First-principles data

Ti-Mo-Cu compound Ti4MoCu3 [P4/mmm, tetragonal], -2.4% strain along [100], no Poisson relaxation
functional: DFT-r2SCAN
average nearest-neighbor distance: 2.653 Å
d_min(Cu–first shell): 2.643 Å
maximum first-shell Cu–neighbour separation r_max: 3.133 Å

C6H8As2 [P21/c], at 4 GPa
functional: r2SCAN+D3(BJ)
mh* (harmonic average over directions): 0.346 mₑ